According to an optimally tuned hybrid (PBE-based, with a spin-orbit correction), SrBiSbO6 (P312) has a theoretical direct–fundamental bandgap difference (optimally tuned hybrid functional) of 0.14 eV.
According to an optimally tuned hybrid (PBE-based, with a spin-orbit correction), LiBTeO5 (P21/c) has a theoretical direct–fundamental bandgap difference (optimally tuned hybrid functional) of 0.00 eV.
At the an optimally tuned hybrid (PBE-based) level, spinel Mg2SiO4 shows a theoretical direct–fundamental bandgap difference (optimally tuned hybrid functional) of 0.02 eV, a tuned percentage of short-range HF exchange of 35.3 % and a ⟨r²⟩ − ⟨r⟩² of the Wannier function used for tuning of 0.85 Å².
According to an optimally tuned hybrid (PBE-based, with a spin-orbit correction), hexagonal YGaO3 (P63cm) has a theoretical direct–fundamental bandgap difference (optimally tuned hybrid functional) of 0.03 eV.
According to an optimally tuned hybrid (PBE-based, with a spin-orbit correction), CaLu2ZrSeS5 (Cm) has a theoretical direct–fundamental bandgap difference (optimally tuned hybrid functional) of 0.46 eV.
According to an optimally tuned hybrid (PBE-based, with a spin-orbit correction), ordered Sb2Se1.5S1.5 (Pmc21) has a theoretical direct–fundamental bandgap difference (optimally tuned hybrid functional) of 0.10 eV.
At the an optimally tuned hybrid (PBE-based, with a spin-orbit correction) level, CuIn3Se5 (P1) shows a theoretical direct–fundamental bandgap difference (optimally tuned hybrid functional) of 0.00 eV.
At the an optimally tuned hybrid (PBE-based) level, rock-salt CaO (Fm-3m) shows a theoretical direct–fundamental bandgap difference (optimally tuned hybrid functional) of 0.44 eV, a tuned percentage of short-range HF exchange of 28.0 % and a ⟨r²⟩ − ⟨r⟩² of the Wannier function used for tuning of 1.14 Å².